First-principles data

Rb₂KAg₃C₆ [C2/m] was studied in hybrid DFT (HSE06) (remark: doubtful: it includes the strain energy of another functional's geometry), where its mixing energy relative to KAgC₂ and RbAgC₂ in the P4/mmm structure equals 2.374 meV atom⁻¹.